Computed values

| compound | space group | functional | V/N [A^3/atom] |
|---|---|---|---|
| Au5Ag3Sn8 | P-3m1 | PET-OMat-S (machine-learned potential) | 24.0 |